| Crystal | Space group | Functional | E(lowest non-FM order) − E(FM) [meV per magnetic atom] |
|---|---|---|---|
| Ni2InGaO5 | P-1, No. 2 | r²SCAN+U | -48 |
| BaMnSbSe4 | C2/m, No. 12 | r²SCAN | -19 |
| Mo3N4 | Pbcn, No. 60 | r²SCAN | -98 |
| Mg2MnVO4 | Pmma, No. 51 | r²SCAN+U | -150 |
| In2CrO3 | P21/c | r²SCAN+U | -23 |
| SrMn2Co2GaAl2As | P4mm, No. 99 | r²SCAN | -96 |
| YNiNbO5 | P-1, No. 2 | r²SCAN+U | -49 |
| Y2Co2Se5 | Cm, No. 8 | r²SCAN+rVV10 | -155 |
| NbVF6 | P-1 | r²SCAN+U | 7 |